Computed values

Calculations on ScCm2TaO7 (space group Imma) with r2SCAN meta-GGA yield a nearest neighbours (Ta–O) of 1.98 Å, a nearest neighbours (Sc–O) of 2.10 Å and a nearest neighbours (Cm–O) of 2.25 Å. Calculations on Co1 Rh1 Sb2 Zr2 (space group Pm) with r2SCAN meta-GGA yield a nearest neighbours (Zr–Co) of 2.59 Å, a nearest neighbours (Co–Sb) of 2.62 Å and a nearest neighbours (Zr–Rh) of 2.68 Å. Calculations on RbLuP2S6 (space group P-1) with r2SCAN meta-GGA yield a nearest neighbours (P–S) of 2.00 Å, a nearest neighbours (Lu–S) of 2.72 Å and a nearest neighbours (Rb–S) of 3.22 Å. Calculations on Ca1 Cu1 Mg1 (space group Cmcm) with r2SCAN meta-GGA yield a nearest neighbours (Mg–Cu) of 2.75 Å and a nearest neighbours (Ca–Cu) of 3.06 Å. With r²SCAN+rVV10, we obtain for BiGaTe2 (space group R-3m) a nearest neighbours (Ga–Te) of 3.07 Å and a nearest neighbours (Bi–Te) of 3.16 Å. With r²SCAN+rVV10, we obtain for TaBr4F6 (space group P21/c) a nearest neighbours (Ta–F) of 1.89 Å and a nearest neighbours (Br–Br) of 2.25 Å. With r²SCAN+rVV10, we obtain for C6H2BrClI2 (space group P21) a nearest neighbours (C–H) of 1.08 Å, a nearest neighbours (C–C) of 1.39 Å, a nearest neighbours (C–Cl) of 1.73 Å, a nearest neighbours (C–Br) of 1.88 Å and a nearest neighbours (C–I) of 2.10 Å. With r2SCAN meta-GGA, we obtain for Al6 Au12 Mg1 (space group R-3) a nearest neighbours (Au–Al) of 2.51 Å and a nearest neighbours (Mg–Au) of 2.83 Å. With r2SCAN meta-GGA, we obtain for Ag1 Sr3 (space group P4/mmm) a nearest neighbours (Sr–Ag) of 3.40 Å and a nearest neighbours (Sr–Sr) of 3.77 Å. With r2SCAN meta-GGA, we obtain for Al4 La1 Ni2 Zn1 (space group Immm) a nearest neighbours (Ni–Zn) of 2.32 Å, a nearest neighbours (Ni–Al) of 2.40 Å and a nearest neighbours (La–Ni) of 3.20 Å. With r2SCAN meta-GGA, we obtain for Cu1 Fe3 N1 (space group Pm-3m) a nearest neighbours (Fe–N) of 1.89 Å and a nearest neighbours (Fe–Cu) of 2.68 Å. With r²SCAN+U+rVV10, we obtain for Cs2CuZnCl6 (space group I4/mmm) a nearest neighbours (Zn–Cl) of 2.21 Å, a nearest neighbours (Cu–Cl) of 2.30 Å and a nearest neighbours (Cs–Cl) of 3.55 Å.